Computed values

TaRuCu2 in I4/mmm, (100) surface, 5.4 Å film by DFT-r2SCAN -> mean NN distance 2.526 Å, vertical distance between the film's topmost and bottommost nuclei 3.639 Å, smallest interatomic separation 2.494 Å
orthorhombic MnSnSb2O8(010) in No. 65, 3.4 Å thick layer by DFT-r2SCAN (remark: not the ground state) -> mean NN distance 1.976 Å, vertical distance between the film's topmost and bottommost nuclei 2.566 Å, smallest interatomic separation 1.893 Å
tetragonal Hf2MnIr(110) in No. 123, 9.0 Å thick layer by DFT-r2SCAN -> mean NN distance 2.740 Å, vertical distance between the film's topmost and bottommost nuclei 6.968 Å, smallest interatomic separation 2.683 Å
MgIn2Ga2 in P4/mbm, (100) surface, 10.8 Å film by DFT-r2SCAN -> mean NN distance 2.807 Å, vertical distance between the film's topmost and bottommost nuclei 9.573 Å, smallest interatomic separation 2.646 Å